DFT results

* Hf6NiP2 [P-62m]: r²SCAN electronic DOS at the Fermi energy 0.63 per eV per atom
* Pd6SnSb [P4/mmm]: r²SCAN electronic DOS at the Fermi energy 0.45 per eV per atom
* B2 NiZn: r²SCAN electronic DOS at the Fermi energy 0.39 per eV per atom
* BaSrRh2Si2 [P4mm]: r2SCAN+rVV10 electronic DOS at the Fermi energy 0.47 per eV per atom